Simulation summary

As measured, CO2 (Pa-3) has a density of 1560 kg/m³ (dry ice). Within r2SCAN+rVV10, dry ice (carbon dioxide) is found to have a density of 1.82 g/cm³, an energy above competing phases of -215 meV/atom and a cohesive energy of 5.83 eV/atom.
LiNdO₂ [P2₁/c] was studied in HSE06, where its density equals 6.18 g/cm³ and its energy above competing phases equals 8 meV/atom.
O₁₀Sn₂Ti₃ [P4̄2₁m] was studied in r2SCAN+rVV10, where its density equals 5.44 g/cm³, its energy above competing phases equals 23 meV/atom and its cohesive energy equals 6.13 eV/atom.
Within r2SCAN+rVV10, CaI₆K₄ [R3̄c] is found to have a density of 3.49 g/cm³, an energy above competing phases of 14 meV/atom and a cohesive energy of 3.06 eV/atom.
GeHfRh [P6̄2m] was studied in r2SCAN, where its density equals 12.02 g/cm³, its energy above competing phases equals 9 meV/atom, its cohesive energy equals 6.15 eV/atom and its states at Fermi level equals 0.56 per eV per atom.
Measurements on Al4Na2O16Si4Sr (Iba2) find a density of 2.943 g/cm³ (stronalsite, minor Ba present, X-ray cell). Within r2SCAN, stronalsite (Al₄Na₂O₁₆Si₄Sr) is found to have a density of 2.91 g/cm³, an energy above competing phases of -8 meV/atom and a cohesive energy of 6.18 eV/atom.
Within r2SCAN, Cu₂Ni₇ [P3̄m1] is found to have a density of 9.28 g/cm³, an energy above competing phases of 12 meV/atom, a cohesive energy of 4.47 eV/atom and a states at Fermi level of 0.98 per eV per atom.
Within r2SCAN+U, Ni8Sn7Si(BO3)16 [R-3] is found to have a density of 5.06 g/cm³ and an energy above competing phases of 15 meV/atom.